C8H18N4O6 in P21/c was studied in HSE06, where its theoretical E_gap equals 4.57 eV. Within r2SCAN+rVV10, monoclinic TaRaNaSe4 in P21/m, No. 11 is found to have a theoretical E_gap of 2.14 eV. orthorhombic CuTmS2 in Pnma, No. 62 was studied in HSE06 (remark: 4f levels left out), where its theoretical E_gap equals 2.69 eV. Within HSE06, monoclinic Co2CeBa2O6 in C2/m, No. 12 is found to have a theoretical E_gap of 2.77 eV. monoclinic LaAcB2O6 in C2/c, No. 15 was studied in r2SCAN, where its theoretical E_gap equals 5.13 eV. Within r2SCAN+rVV10, triclinic IrGd6Cl10 in P-1, No. 2 is found to have a theoretical E_gap of 0.19 eV. Within HSE06, orthorhombic Cu2K2Br5 in Ima2, No. 46 is found to have a theoretical E_gap of 0.00 eV. Within HSE06, rhombohedral SnPbF6 in R-3, No. 148 is found to have a theoretical E_gap of 5.95 eV. Na2MgCuH5 in Cmc21 was studied in HSE06, where its theoretical E_gap equals 3.75 eV. tetragonal ZnLa5Ge2 in I4/mcm, No. 140 was studied in r2SCAN, where its theoretical E_gap equals 0.00 eV. orthorhombic Hg2MgSe2S in Cmc21, No. 36 was studied in HSE06, where its theoretical E_gap equals 1.28 eV. rhombohedral Pd6Ca2Si in R-3m, No. 166 was studied in r2SCAN, where its theoretical E_gap equals 0.00 eV. orthorhombic Ta8CoSe8 in Pnma, No. 62 was studied in r2SCAN, where its theoretical E_gap equals 0.00 eV. triclinic AuPbAg2Cl6 in P-1, No. 2 was studied in HSE06, where its theoretical E_gap equals 1.53 eV. Within HSE06, hexagonal Zn2Au6Ca in P6/mmm, No. 191 is found to have a theoretical E_gap of 0.00 eV. CaPbVCl6 in P-31c was studied in HSE06, where its theoretical E_gap equals 3.61 eV. Within HSE06, triclinic AgSr2F6 in P-1, No. 2 is found to have a theoretical E_gap of 2.94 eV. Within HSE06, AgCuF5 in Cmcm is found to have a theoretical E_gap of 1.35 eV. monoclinic C8H16N2O2 in P21/c, No. 14 was studied in r2SCAN+rVV10, where its theoretical E_gap equals 4.51 eV. Within HSE06, monoclinic Mn2Na3Se4 in C2/c, No. 15 is found to have a theoretical E_gap of 0.75 eV. K3InP2 in Ibam was studied in HSE06, where its theoretical E_gap equals 1.63 eV. MgB2O(OH)6 in P42/n was studied in HSE06, where its theoretical E_gap equals 7.60 eV. Within HSE06, orthorhombic ZrCu2K2Te4 in C222, No. 21 is found to have a theoretical E_gap of 1.74 eV. tetragonal RuKP in P4/nmm, No. 129 was studied in HSE06, where its theoretical E_gap equals 0.00 eV.